Within HSE06 hybrid DFT, C15H11Br2MnN3 [C2/c] is found to have a calculated lowest direct bandgap of 2.78 eV.

Within r2SCAN meta-GGA, KTaP2O8 [P-3] is found to have a K 3p orbital occupancy per atom of 6.0, an occupied K 3p band center relative to the valence band maximum of -10.71 eV, a Ta 5d orbital occupancy per atom of 2.3, an occupied Ta 5d band center relative to the valence band maximum of -4.85 eV, a P 3p orbital occupancy per atom of 1.1 and an occupied P 3p band center relative to the valence band maximum of -4.96 eV.

Within r²SCAN+rVV10, IrPdTe6 [R-3] is found to have an imaginary dielectric function ε2 (interband only) at 3 eV of 14 and an imaginary dielectric function ε2 (interband only) at 5 eV of 5.2.

Within r2SCAN meta-GGA, CdCe2Na3S6 [C2/m] is found to have a shortest Ce–S distance of 2.78 Å, a shortest Cd–S distance of 2.79 Å and a shortest Na–S distance of 2.90 Å.

Within r2SCAN meta-GGA, FeAsP [P21/c] is found to have a C46 of -0.3 GPa.

groatite (NaCaMn2H2P3O12) was studied in r²SCAN+U, where its ΔHf equals -2.5 eV/atom.

Within r²SCAN + spin-orbit coupling, Bi2Li4O5 [P-1] is found to have a valence-band spin splitting Δv of 0.00 meV, a valence-band spin-splitting coefficient α of 0.00 eV Å, a CB spin splitting of 0.00 meV and a conduction-band spin-splitting coefficient α of 0.00 eV Å.

Within r2SCAN meta-GGA, TiNa2Sb2S6 [C2/m] is found to have a hole effective mass along b of 0.13 mₑ, a hole mass 2° off the a-axis of 0.25 mₑ and a hole effective mass mh* at 2° from the (001) normal of 3.6 mₑ.

Within r2SCAN meta-GGA, Zn2CuCa8 [Cm] is found to have a ⟨q_Bader⟩(Ca) of 1.05 e, a ⟨q_Bader⟩(Cu) of -2.73 e and a ⟨q_Bader⟩(Zn) of -2.71 e.

Within r²SCAN+U, La2NiGaO6 [C2/m] is found to have an electron mass in a direction 12° away from the perpendicular to the b–c plane of 1.0 mₑ, a conduction-band effective mass along b of 1.6 mₑ and an electron mass 12° off the c-axis of 7.3 mₑ.

Within r²SCAN+rVV10, In3AcY2Te6 [C2/m] is found to have a hull distance of 58 meV/atom, a cohesion energy of 4.12 eV/atom, a crystallographic density Dx of 5.96 g/cm3 and a DFT+SOC formation energy of -1.149 eV/atom.

AlFeSr2O5 [Cmc21] was studied in r²SCAN+U, where its electron effective mass along a equals 2.9 mₑ and its electron effective mass along c equals 7.5 mₑ.

Within r2SCAN meta-GGA, Al2GaP3 [Cc] is found to have a modulus of rigidity of 53.4 GPa, a Young modulus of 134 GPa, a negative ratio of transverse to axial strain of 0.25, a crystallographic density Dx of 2.93 g/cm3, a K of 89.4 GPa and a universal elastic anisotropy index of 0.47.

Within r2SCAN meta-GGA, TiTe [P-6m2] is found to have a shortest Ti–Te distance of 2.79 Å.

Within r2SCAN meta-GGA, MgZr2In5 [Pbam] is found to have a shortest Mg–In distance of 3.05 Å and a shortest Zr–In distance of 3.10 Å.

Hf7ZrO16 [I-4m2] was studied in r2SCAN meta-GGA, where its r2SCAN-calculated gap in the absence of spin-orbit effects equals 5.10 eV.

Within r2SCAN meta-GGA, Pt3PdHf2 [P4mm] is found to have a 5d-projected local density of states at the Fermi level per eV per hafnium atom of 0.83, a 4d-projected local density of states at the Fermi level per eV per palladium atom of 0.15 and a 5d-projected local density of states at the Fermi level per eV per platinum atom of 0.20.

CoCdGe2O6 [C2/c] was studied in r²SCAN+U, where its hull distance equals 4 meV/atom and its crystallographic density Dx equals 5.75 g/cm3.

Within r²SCAN+rVV10, C12H12Cl2GaN [P21] is found to have an energy offset between the first and second valence bands of 0.00 eV.

Al2PtZr6 [P-62m] was studied in r2SCAN meta-GGA, where its compression modulus equals 114 GPa.

Within r2SCAN meta-GGA, La2Ru2Si [C2/c] is found to have a La 5d orbital occupancy per atom of 2.2, a normalized first moment of the occupied La 5d projected density of states about EF of -2.24 eV, a La 4f orbital occupancy per atom of 0.2, a normalized first moment of the occupied La 4f projected density of states about EF of -1.60 eV, a Ru 4d orbital occupancy per atom of 7.4 and a normalized first moment of the occupied Ru 4d projected density of states about EF of -2.07 eV.

PaAlMnO5 [C2/c] was studied in r²SCAN+U, where its hole mass 6° off the a-axis equals 1.7 mₑ, its hole effective mass along b equals 2.1 mₑ and its hole effective mass mh* at 6° from the (001) normal equals 4.2 mₑ.

Within r²SCAN+rVV10, SnAgLaSe3 [P21/m] is found to have a ⟨q_Bader⟩(Ag) of 0.21 e, a ⟨q_Bader⟩(La) of 1.81 e, a ⟨q_Bader⟩(Sn) of 0.97 e and a ⟨q_Bader⟩(Se) of -1.00 e.

GaRh4Ge3 [R3] was studied in r2SCAN meta-GGA, where its real relative permittivity (n² − k²) at 633 nm equals 19 and its imaginary dielectric function ε2(633 nm) equals 19.

FeY6Se2 [P-62m] was studied in r2SCAN meta-GGA, where its ⟨V_Bader⟩(Y) equals 20.9 Å3, its ⟨V_Bader⟩(Fe) equals 34.8 Å3 and its ⟨V_Bader⟩(Se) equals 32.5 Å3.

V2O4B [P21/c] was studied in r²SCAN+U, where its V 3d orbital occupancy per atom equals 3.3, its normalized first moment of the occupied V 3d projected density of states about EF equals -2.19 eV, its B 2p orbital occupancy per atom equals 1.0, its normalized first moment of the occupied B 2p projected density of states about EF equals -7.84 eV, its O 2p orbital occupancy per atom equals 5.0 and its normalized first moment of the occupied O 2p projected density of states about EF equals -5.94 eV.

Within r²SCAN+rVV10, Ni2TaTeSe [Pnma] is found to have a Ta-site Vzz of -8.59 ×10²¹ V/m², a Ta quadrupolar asymmetry parameter ηQ of 0.40, a Ta quadrupolar coupling magnitude of 659 MHz, a highest Ta NQR frequency of 139 MHz, a Te-site Vzz of -9.31 ×10²¹ V/m² and a Te quadrupolar asymmetry parameter ηQ of 0.24.

Within r²SCAN+rVV10, RuLa2Si [R3m] is found to have a ΔHf of -0.5 eV/atom.

GaCu3Ca2Sr2O9 [Ima2] was studied in r2SCAN meta-GGA, where its ΔHf equals -2.1 eV/atom.

Within r2SCAN meta-GGA, Zn8Pd3Ba3 [Immm] is found to have a reflectivity for light of wavelength 450 nm of 49 %, a reflectivity for light of wavelength 550 nm of 53 %, a reflectivity for light of wavelength 633 nm of 60 % and a reflectivity for light of wavelength 650 nm of 62 %.

Li2Sn(OH)6·2H2O [P21/c] was studied in r²SCAN + spin-orbit coupling, where its valence-band spin splitting Δv equals 0.00 meV, its valence-band spin-splitting coefficient α equals 0.00 eV Å, its CB spin splitting equals 0.00 meV and its conduction-band spin-splitting coefficient α equals 0.00 eV Å.

Within r2SCAN meta-GGA, TiFePd2 [P4/mmm] is found to have a reflectivity for light of wavelength 450 nm of 63 %, a reflectivity for light of wavelength 550 nm of 62 %, a reflectivity for light of wavelength 633 nm of 59 % and a reflectivity for light of wavelength 650 nm of 59 %.